Q: What does r2SCAN, of the electrons alone, at long wavelengths give for TlGeSbTe3 (P3m1)?
A: The double refraction is 0.544 and the refraction index is 6.050.

Q: What does PBEsol give for Ni2In3 (P-3m1)?
A: The ω_ln is 14.3 meV and the λ × mean-squared phonon energy is 44 meV².

Task: estimate the r2SCAN+rVV10 result for CaZn2Al2 (I4/mmm).
Answer: density 3.97 g cm⁻³, atomization energy per atom 2.94 eV/atom and total density of states (TDOS) at E_F 0.34 per eV per atom

Q: What does PBEsol with the coupling to phonons give for ScSe (P63/mmc)?
A: The γ is 4.48 mJ/(mol K²).